Computed values

With DFT-HSE06, we obtain for Mo incorporated on the Hf sublattice in monoclinic HfO$_2$ (total magnetization (μB): 1 for q = +1, 2 for q = 0) (remark: such barriers missed their lab check, and real ones can be far lower) a classical electron capture barrier at charge +1 from the configuration coordinate diagram of 0.99 eV and a Marcus activation energy for electron capture by the defect in charge state +1 of 1.09 eV.